Simulation summary

(0001) surface of β-Si3N4 covered by 6.0 NH2 and 6.0 NH per nm², reaction N-H* + Si(OEt)4 → N-Si(OEt)3* + EtOH (first ligand exchange), cell cross-section 1.50 nm² parallel to the surface by r2SCAN+rVV10 => Si–N distance for the bond formed in the reaction, in the product 1.69 Å